* Pb6 Te5 in C2/m: HSE06 with spin-orbit coupling band gap by HSE06 with spin-orbit coupling 0.00 eV, inversion energy by HSE06 (negative if inverted) -0.32 eV
* Bi4 S1 Se2 in R-3m: HSE06 with spin-orbit coupling, spins along c band gap by HSE06 with spin-orbit coupling 0.00 eV